DFT results

α-In₂Se₃ monolayer, at -2% biaxial strain, in a form that is polar, but stacked as AbBaC, on the polar form's lattice | DFT (LDA) (remark: not checked against measurements) | energy relative to the polar form 15.00 meV per 5-atom cell
In₂S₃ analogue of monolayer α-In₂Se₃, in a form that is polar, but stacked as AbBaC, on its own relaxed lattice | DFT-PBEsol (remark: not checked against measurements) | energy relative to the polar form 6.19 meV per 5-atom cell
Ga₂Se₃ analogue of monolayer α-In₂Se₃, at +2% biaxial strain, in a form with sixfold metals and the middle anion moved along a lattice vector, on the polar form's lattice | r2SCAN+rVV10 (remark: not checked against measurements) | energy relative to the polar form -3.08 meV per 5-atom cell